Computed values

According to optB88-vdW, Cu8Fe(110) (I4/mmm) (t_film = 10.7 Å) (remark: not the ground state) has an average DOS within approximately ±0.2 eV of the Fermi level of 0.647 states/eV per atom, a spin polarization ratio near the Fermi energy of -51.56 % and a maximum atom-resolved spin moment of 2.667 μ_B.
According to r²SCAN+SOC, BaPZn(010) (C2/m) (t_film = 12.5 Å) has an electron affinity χ of 2.50 eV.
According to DFT (r2SCAN), Sr6Y3CdAg5 (C2/m) (far pair) has an average DOS within approximately ±0.4 eV of the Fermi level of 0.885 states/eV per atom and a binding energy Eb of the defect pair (negative for attraction) of -0.015 eV.
At the DFT (r2SCAN) level, Co substituting for Pd (6-fold site) in Pd2Ge3 (Pnma) (12.5% Co) shows a length of lattice vector a of 16.72 angstrom, a b of 3.179 angstrom, a unit-cell edge length c of 6.307 angstrom, a ⟨d⟩ from the doped site to its 6 NNs of 2.368 angstrom and an atomic volume change ΔΩ/Ω0 of -2.688 %.
At the HSE03 level, CdFrI3(001) (C2/m) (t_film = 18.2 Å) shows an electron affinity χ of 2.68 eV.
At the MACE-MPA-0 (machine-learned potential) level, CuPY (I41md) shows an atomic volume of 17.8 Å3/atom.
According to hybrid DFT (HSE06), AlCu2Ni12Pt (I4/mmm) (remark: doubtful: it includes the strain energy of another functional's geometry) has a PtNi6Cu–AlNi6Cu mixing energy (P4/mmm endmembers as reference) of -44.01 meV/atom.
At the DFT (r2SCAN) level, Ge6Ni6Y(10-11) (P6/mmm) (t_film = 7.7 Å) shows an average DOS within approximately ±0.2 eV of the Fermi level of 0.615 states/eV per atom.
According to HISS, the (10-10) surface of Mg5Zn (R32) (6.2 Å film) has a computed bandgap of 0.00 eV.
At the DFT-PBEsol level, SeTi(110) (Pnma) (t_film = 4.5 Å) shows an IP of 4.09 eV.
According to DFT (r2SCAN), chromium replacing ruthenium (Cr_Ru) in Al3Ru2 (I4/mmm) (substituted fraction x = 1/10) has an average DOS within approximately ±0.4 eV of the Fermi level of 0.254 states/eV per atom, a spin polarization ratio near the Fermi energy of -6.31 %, a net spin magnetic moment per cell of 3.298 μ_B and a maximum atom-resolved spin moment of 3.042 μ_B.
At the HSE12 level, BaCu2Mg(10-10) (P63/mmc) (t_film = 7.8 Å) shows a computed bandgap of 0.00 eV.
At the hybrid DFT (HSE06) level, germanium replacing arsenic (Ge_As) (site 1 of 3) in As3Ga3In2Sb2 (Cm) (substituted fraction x = 1/9) shows a computed gap between the highest occupied and lowest unoccupied levels of 0.000 eV and a computed widest band gap in the vicinity of the Fermi level of 0.251 eV.
At the hybrid DFT (HSE06) level, selenium replacing tellurium (Se_Te) (3-fold site) in BiO4Te (P1) (substituted fraction x = 1/8) shows a ΔE_sub of 0.94 eV.
According to DFT-PBEsol, molybdenum replacing rhenium (Mo_Re) (site 2 of 3) in Cs4Re6Se13 (C2/c) (substituted fraction x = 1/12) has a ΔE_sub of -0.26 eV.
At the hybrid DFT (HSE06) level, tin replacing bismuth (Sn_Bi) (site 1 of 2) in BiCaO3 (R3) (substituted fraction x = 1/6) (remark: doubtful: the cell isn't fully relaxed) shows a computed widest band gap in the vicinity of the Fermi level of 1.542 eV, a computed gap between the highest occupied and lowest unoccupied levels of 1.032 eV, a net spin magnetic moment per cell of 1 μ_B and a maximum atom-resolved spin moment of 0.171 μ_B.
According to DFT (r2SCAN), InAl3Sb4 (P1) (remark: doubtful) has an electron effective mass m* of 0.20 m_0.
At the DFT (LDA) level, Pb4Se4SnTe (Cm) (remark: doubtful: it includes the strain energy of another functional's geometry) shows a formation enthalpy of -0.47 eV/atom.
According to TASK, Al substituting for Cu in RaCuB2O5 (C2) (20% Al) has a net spin magnetic moment per cell of 3 μ_B and a maximum atom-resolved spin moment of 0.585 μ_B.
At the DFT-PBEsol level, Ta3V(110) (Fm-3m) (t_film = 4.5 Å) shows a work function φ of 4.64 eV.
At the DFT-PBEsol level, L12 Al3Ti(111) (Pm-3m) (t_film = 4.6 Å) shows a work function φ of 4.44 eV.
At the hybrid DFT (HSE06) level, half-Heusler TiIrAs (F-43m) shows a computed widest band gap in the vicinity of the Fermi level of 1.548 eV and a computed gap between the highest occupied and lowest unoccupied levels of 1.548 eV.
At the vdW-DF-cx level, selenium replacing arsenic (Se_As) in AsIn4P3 (Pmm2) (substituted fraction x = 1/4) shows a computed gap between the highest occupied and lowest unoccupied levels of 0.000 eV.
According to DFT-PBEsol, phosphorus replacing tellurium (P_Te) in AlTe2Zr6 (P31m) (substituted fraction x = 1/6) has an average DOS within approximately ±0.4 eV of the Fermi level of 0.696 states/eV per atom.